## InAlN$_2$ (space group P3m1), +2% (10-10) biaxial strain, out-of-plane dimension fixed
DFT (PBEsol) results
calculated band gap: 0.70 eV
measured: Al0.5In0.5N (alloy, wurtzite, P63mc): optical gap 2.56 eV (film, sputtered on sapphire, degenerate n-type 10^20-10^21 cm-3, Burstein-Moss shifted)

## AlB$_2$N$_2$P (space group Cm), uniaxial strain ε = -1.5% along [001]
HSE06@PBE results
calculated band gap: 1.63 eV

## CePdGa$_6$ (space group P4/mmm)
WC results
calculated band gap: 0.00 eV

## matlockite-type BaFI (space group P4/nmm), -0.75% uniaxial strain along [110]
HSEsol results
calculated band gap: 5.01 eV

## NaSb (space group F-43m)
HSE06 hybrid DFT results
calculated band gap: 0.00 eV
measured: NaSb (monoclinic, P21/c): band gap 0.8 eV (approximate)

## Cs$_3$Rb (space group Fm-3m), +2% (111) biaxial strain
r2SCAN meta-GGA results
calculated band gap: 0.00 eV

## α-quartz silicon dioxide (space group P3$_2$21), external pressure of 20 GPa
HSE06@PBE results
calculated band gap: 8.52 eV
measured: SiO2 (quartz, P3121) at ambient pressure: band gap 9.0 eV (approximate)

## Ga$_4$Te$_3$Se (space group P3m1), +2.25% (0001) biaxial strain
HSE06@PBE results
remark: doubtful: the gap is so narrow that the bands may be crossed or inverted
calculated band gap: 0.05 eV